short-circuited TiN(111)/Hf0.5Zr0.5O2(001)/TiN(111) capacitor with a polar Pca2_1 film and Ti-terminated electrodes, 8 cation planes thick, ordered alloy, rock-salt TiN strained to fit the film, abrupt single-domain model, polarization counted from cubic fluorite, with 1/2 O removed for each outermost cation at its top interface, at the top electrode; spin-polarized r²SCAN+rVV10 on geometries relaxed without spin (remark: the same calculation in r2SCAN+rVV10 missed its lab check; includes any change in the interface's bonding); change in the electron barrier on polarization switching (pointing away from the electrode minus toward it) 0.64 eV